Simulation summary

1. ordered CuGa0.5Al0.5O2 (P-3m1, trigonal): r2SCAN+U formation energy -2.0 eV per atom
2. Al2CaS6Si (Cmce, orthorhombic): r²SCAN formation energy -1.3 eV per atom